[SCAN] Sn2GeSe6 (C2/m), sheet, 1 layer: E_vac − E_CBM = 5.5 eV
[DFT (PBE)] trigonal PbCdSSe (#156), (11-20)-oriented surface, 4.1 Å thin film: E_vac − E_CBM = 4.4 eV
[HSE06@PBE] LaSH (P4/nmm), (100) surface, 4.1 Å film: E_vac − E_CBM = 2.2 eV
[DFT (PBE)] trigonal ScYAlN3 (#156), (11-20)-oriented surface, 4.7 Å thin film: E_vac − E_CBM = 2.7 eV
[DFT (PBE)] α-aluminum fluoride, (10-10)-oriented surface, 4.3 Å thin film: E_vac − E_CBM = 3.6 eV
[DFT (PBEsol)] TlInS2-III (P63/mmc), (11-20) surface, 7.7 Å film: E_vac − E_CBM = 4.0 eV
[DFT (PBE)] CuPt-ordered InGaP2 (R3m), (11-20) surface, 6.1 Å film: E_vac − E_CBM = 4.7 eV
[DFT-LDA] AlN, sheet: E_vac − E_CBM = 2.6 eV
[r2SCAN meta-GGA] Rb2CdCl4 (I4/mmm), (100) surface, 5.2 Å film: E_vac − E_CBM = 2.4 eV
[r2SCAN meta-GGA] Ta2O5 (Cmmm), (010) surface, 13.0 Å film: E_vac − E_CBM = 4.5 eV; vs lab value: Ta2O5 (phase not stated): electron affinity 3.2 eV
[HSE06@PBE] rhombohedral BiSbSTe2 (#160), 2D sheet, 2 ML (remark: doubtful): E_vac − E_CBM = 4.2 eV
[DFT (PBEsol)] ScBiSSeTe, 2D sheet (remark: doubtful): E_vac − E_CBM = 5.0 eV